First-principles data

Task: estimate the HSE06 defect levels and relaxation energies in a Poisson and trap-rate device model result for vacancy on a threefold site in 5 nm of HfO2 with a 3.34 nm SiO2 underlayer.
Answer: program/erase window 4.73 V, common logarithm of the retention lifetime in seconds 7.67 and log10 of the erase time in seconds 0.0666